Computed values

Compound, Case, Functional, Result
the intermediate in the aqueous cleavage of the Si-O bond of Si(CH3)2F-OSiH3 (a cluster model of a low-k organosilicate) by HF, "3 further explicit waters, etchant at 1 mol/L, associative path; at this point: adduct", B3LYP-D4/C-PCM, Si-O bond distance (bond to the leaving group) 1.708 angstrom
first transition state in the aqueous cleavage of the Si-O bond of Si(CH3)(OH)2-OSiH3 (a cluster model of a low-k organosilicate) by HF, "3 further explicit waters, etchant at 1 mol/L, associative path; at this point: Si-F forms and H transfer", B3LYP-D4/C-PCM, Si-O bond distance (bond to the leaving group) 1.698 angstrom; imaginary frequency (absolute value) 166 cm^-1; Si-F distance (forming bond) 2.156 angstrom; angle between the incoming and leaving groups at the reaction center 173 deg
transition state (TS) of CH3CH2OH(g) + cyclo[OSiH2OSiH2OSiH2OSiH2](g) → CH3CH2OSiH2OSiH2OSiH2OSiH2OH(g), singlet path; second reactant: a molecular model of a siloxane ring of four Si; surface modeled: silica, ωB97X-D3(BJ), Si-O distance (forming bond) 1.80 angstrom; Mayer bond order of the incipient Si···O bond 0.76
second transition state in the aqueous cleavage of the Si-O bond of Si(NH2)2(OH)-OSiH3 (a cluster model of silicon oxynitride) by HF, "3 further explicit waters, etchant at 1 mol/L, associative path; at this point: 2 H transfers", B3LYP-D4/C-PCM, Si-O bond distance (bond to the leaving group) 1.669 angstrom; imaginary frequency (absolute value) 660 cm^-1
first transition state in the aqueous cleavage of the Si-O bond of Si(OSiH3)(OH)2-OSiH3 (a cluster model of SiO2) by HO2⁻ (keeping its O-O bond), "3 further explicit waters, etchant at 1 mol/L, associative path; at this point: Si-O forms", B3LYP-D4/C-PCM, Si-O bond distance (bond to the leaving group) 1.650 angstrom; imaginary frequency (absolute value) 123 cm^-1; Si-O distance (forming bond) 2.381 angstrom; angle between the incoming and leaving groups at the reaction center 80 deg
the transition state in the aqueous cleavage of the Si-O bond of Si(CH3)3-OSi(OH)3 (a cluster model of a silylated oxide or low-k film) by two HF, "3 further explicit waters, etchant at 1 mol/L, its parts already together, direct path with no adduct; at this point: Si-F forms, Si-O breaks and 5 H transfers", B3LYP-D4/C-PCM, Si-O bond distance (bond to the leaving group) 2.059 angstrom; imaginary frequency (absolute value) 155 cm^-1; Si-F distance (forming bond) 1.851 angstrom; angle between the incoming and leaving groups at the reaction center 177 deg
second transition state for HF-assisted hydrolysis of the Si–O bond in the SiO2 cluster model Si(OH)3-OSiH3 in aqueous solution, "3 further explicit waters, etchant at 1 mol/L, associative path; at this point: H transfer", B3LYP-D4/C-PCM, Si-O bond distance (bond to the leaving group) 1.664 angstrom; imaginary frequency (absolute value) 353 cm^-1
"the first intermediate in the aqueous cleavage of the Si-O bond of Si-OH at a corner of the cage Si4O6, whose other corners bear H (a cluster model of SiO2) by HF", "3 further explicit waters, etchant at 1 mol/L, associative path; at this point: adduct", B3LYP-D4/C-PCM, Si-O bond distance (bond to the leaving group) 1.687 angstrom; new Si–F bond length 1.714 angstrom; new bond–leaving group bond angle 86 deg
third intermediate in the aqueous cleavage of the Si-O bond of Si(OH)F2-OH by F⁻, "3 further explicit waters, etchant at 1 mol/L, associative path; at this point: adduct", B3LYP-D4/C-PCM, Si-O bond distance (bond to the leaving group) 2.042 angstrom
first transition state in the aqueous cleavage of the Si-O bond of Si(OSiH3)3-OH (a cluster model of SiO2) by two HF, "3 further explicit waters, etchant at 1 mol/L, its parts already together, associative path; at this point: Si-F forms", B3LYP-D4/C-PCM, Si-O bond distance (bond to the leaving group) 1.666 angstrom; imaginary frequency (absolute value) 147 cm^-1; Si-F distance (forming bond) 2.156 angstrom; angle between the incoming and leaving groups at the reaction center 80 deg
second transition state in the aqueous cleavage of the Si-O bond of SiF3-OSi(NH2)3 (a cluster model of silicon oxynitride) by HF2⁻, "3 further explicit waters, etchant at 1 mol/L, associative path; at this point: Si-F forms", B3LYP-D4/C-PCM, Si-O bond distance (bond to the leaving group) 1.705 angstrom; imaginary frequency (absolute value) 44 cm^-1; Si-F distance (forming bond) 2.744 angstrom; angle between the incoming and leaving groups at the reaction center 84 deg
fourth transition state in the aqueous cleavage of the Si-O bond of Si(OSiH3)(OH)2-OSiH3 (a cluster model of SiO2) by HF with HCl, "3 further explicit waters, etchant at 1 mol/L, its parts already together, associative path; at this point: Si-O breaks", B3LYP-D4/C-PCM, Si-O bond distance (bond to the leaving group) 2.234 angstrom; imaginary frequency (absolute value) 131 cm^-1
third transition state for Si–O bond cleavage in Si(OH)2F-OSi(OH)3 (SiO2 cluster model) by NH3 in water, "3 further explicit waters, etchant at 1 mol/L, associative path; at this point: 3 H transfers", B3LYP-D4/C-PCM, Si-O bond distance (bond to the leaving group) 1.819 angstrom; imaginary frequency (absolute value) 583 cm^-1
fourth intermediate in the aqueous cleavage of the Si-O bond of SiF3-OSiH3 (a cluster model of SiO2) by water (helped by F⁻), "3 further explicit waters, etchant at 1 mol/L, associative path; at this point: adduct", B3LYP-D4/C-PCM, Si-O bond distance (bond to the leaving group) 1.663 angstrom
intermediate of the gas-phase reaction Hf(CH3O)(MeCp)2(CH3) + Si(NH2)4 → Hf(MeCp)2(CH3)(NH2) + Si(NH2)3(OCH3), "singlet, with both the old and the new bonds; second reactant: a molecular model of an amino group; surface modeled: silicon nitride", ωB97X-D3(BJ), r_Si–O (bond formed during the reaction) 1.93 angstrom; Mayer bond order (MBO) of the Si–O bond created during the reaction 0.49
second transition state in the aqueous cleavage of the Si-O bond of Si(OSi(OH)3)(OH)2-OSi(OH)3 (a cluster model of SiO2) by water, "3 further explicit waters, in pure water, associative path; at this point: H transfer", B3LYP-D4/C-PCM, Si-O bond distance (bond to the leaving group) 1.900 angstrom; imaginary frequency (absolute value) 557 cm^-1
the first intermediate in the aqueous cleavage of the Si-O bond of Si(OH)3-OSn(OH)3 (a cluster model of a silicate of Sn) by HF with H3O⁺, "3 further explicit waters, etchant at 1 mol/L, its parts already together, associative path; at this point: adduct", B3LYP-D4/C-PCM, Si-O bond distance (bond to the leaving group) 1.722 angstrom; new Si–F bond length 1.744 angstrom; new bond–leaving group bond angle 179 deg
second transition state in the aqueous cleavage of the Si-O bond of Si(CH3)3-OSi(OH)3 (a cluster model of a silylated oxide or low-k film) by HF with acetic acid, "3 further explicit waters, etchant at 1 mol/L, its parts already together, associative path; at this point: Si-O breaks and 3 H transfers", B3LYP-D4/C-PCM, Si-O bond distance (bond to the leaving group) 2.081 angstrom; imaginary frequency (absolute value) 348 cm^-1
the first intermediate in the aqueous cleavage of the Si-O bond of Si(NH2)2(OH)-OSiH3 (a cluster model of silicon oxynitride) by HF with H3O⁺, "3 further explicit waters, etchant at 1 mol/L, its parts already together, associative path; at this point: adduct", B3LYP-D4/C-PCM, Si-O bond distance (bond to the leaving group) 1.655 angstrom; new Si–F bond length 1.715 angstrom; new bond–leaving group bond angle 93 deg